Computed values

Within WC, B1 Ca1 Ge2 Ru2 in P4/mmm, no. 123 is found to have a DOS near E$_{F}$ (about ±0.4 eV) of 0.375 states/eV per atom.
A neutral Ti vacancy (site 3 of 4) in Ti8ZnSb2 in P-1 (33-atom cell) was studied in r2SCAN (remark: doubtful: the average over energy may be far from the value at the Fermi level itself, and can even change the other way), where its DOS near E$_{F}$ (about ±0.4 eV) equals 1.069 states/eV per atom.
Al6 Cu2 Ru1 W1 in Amm2, no. 38 was studied in optB86b-vdW, where its DOS near E$_{F}$ (about ±0.4 eV) equals 0.467 states/eV per atom.
Within PBEsol, Mn substituting for Cu in Mg4AuCu in I422 (1 in 4) is found to have a DOS near E$_{F}$ (about ±0.4 eV) of 0.431 states/eV per atom, an electron spin polarization in an energy window around E$_{F}$ of -13.54 % and a highest spin moment of any atom of 3.316 μ_B.
Cu1 Mn2 Sn2 in P2/c, no. 13 was studied in HSE06, where its DOS near E$_{F}$ (about ±0.4 eV) equals 0.323 states/eV per atom, its electron spin polarization in an energy window around E$_{F}$ equals -9.25 % and its highest spin moment of any atom equals 3.992 μ_B.
Within r2SCAN, a Ta-for-Zr substitution in Ir1 Ti3 Zr2 in R$\bar{3}$m, no. 166 (substitution level 1/8) is found to have a DOS near E$_{F}$ (about ±0.4 eV) of 1.059 states/eV per atom.
Within HSE12s, neutral interstitial O in Ag1 Ir1 Ru6 in P4/mmm, no. 123 (32-site supercell) is found to have a DOS near E$_{F}$ (about ±0.4 eV) of 0.855 states/eV per atom.
Within vdW-DF-C09, neutral Se on the Pd site (site 2 of 3) in Ag1 Pd3 Se6 in R3, no. 146 (40-site supercell) is found to have a DOS near E$_{F}$ (about ±0.4 eV) of 0.494 states/eV per atom.
An Al-for-In substitution in In1 Ni4 Pd1 in F$\bar{4}$3m, no. 216 (substitution level 1/4) was studied in HISS, where its DOS near E$_{F}$ (about ±0.4 eV) equals 0.522 states/eV per atom.
Within HSE03, Cu3 Ni2 Y2 in C2/m, no. 12 is found to have a DOS near E$_{F}$ (about ±0.4 eV) of 0.448 states/eV per atom.
Ga13 Mg3 in Amm2, no. 38 was studied in r2SCAN, where its DOS near E$_{F}$ (about ±0.4 eV) equals 0.342 states/eV per atom.
Within N12, C2 In1 Zn1 Zr4 in Amm2, no. 38 is found to have a DOS near E$_{F}$ (about ±0.4 eV) of 0.592 states/eV per atom.
Within PBEsol, neutral Cu on the Co site in Co3 Cu3 S8 in R$\bar{3}$m, no. 166 (28-site supercell) is found to have a DOS near E$_{F}$ (about ±0.4 eV) of 0.624 states/eV per atom.
La2RhSi3 in P6/mmm was studied in AM05, where its DOS near E$_{F}$ (about ±0.4 eV) equals 0.482 states/eV per atom.
Within r2SCAN+D3(BJ), neutral S on the Sn site in S4 Sn1 V1 in P2/c, no. 13 (24-site supercell) is found to have a DOS near E$_{F}$ (about ±0.4 eV) of 0.273 states/eV per atom, an electron spin polarization in an energy window around E$_{F}$ of 70.67 %, a total spin moment per cell of 3.983 μ_B and a highest spin moment of any atom of 1.390 μ_B.
A Lu-for-Sc substitution in Co8 Sc1 Zr3 in R3m, no. 160 (substitution level 1/4) was studied in MS-PBEl, where its DOS near E$_{F}$ (about ±0.4 eV) equals 1.210 states/eV per atom.
A F-for-O substitution in lanthanum titanium trioxide (LaTiO$_{3}$) in R$\bar{3}$c, no. 167 (substitution level 1/18) was studied in r2SCAN+D3(BJ), where its DOS near E$_{F}$ (about ±0.4 eV) equals 0.553 states/eV per atom.
Within PBEsol, Br5 Cl1 La4 in C2/m, no. 12 is found to have a DOS near E$_{F}$ (about ±0.4 eV) of 0.543 states/eV per atom.
Bi1 La4 Sb3 in I4/mmm, no. 139 was studied in vdW-DF3-opt1, where its DOS near E$_{F}$ (about ±0.4 eV) equals 0.193 states/eV per atom.
A neutral vacancy on the Y sublattice (3-fold site) in Ga1 S3 Te4 Y8 in R$\bar{3}$m, no. 166 (32-site supercell) was studied in r2SCAN+SOC, where its DOS near E$_{F}$ (about ±0.4 eV) equals 0.356 states/eV per atom.
Cu1 Ga1 Mg4 in I422, no. 97 was studied in rev-vdW-DF2, where its DOS near E$_{F}$ (about ±0.4 eV) equals 0.374 states/eV per atom.
AuCu2SiS4 in I-42m was studied in r2SCAN (remark: doubtful: the average over energy may be far from the value at the Fermi level itself, and can even change the other way), where its DOS near E$_{F}$ (about ±0.4 eV) equals 0.503 states/eV per atom.
C8 Nb3 Ta5 in R$\bar{3}$m, no. 166 was studied in rSCAN, where its DOS near E$_{F}$ (about ±0.4 eV) equals 0.326 states/eV per atom.
Al6 Ta1 V1 in P4/mmm, no. 123 was studied in mBEEF, where its DOS near E$_{F}$ (about ±0.4 eV) equals 0.193 states/eV per atom.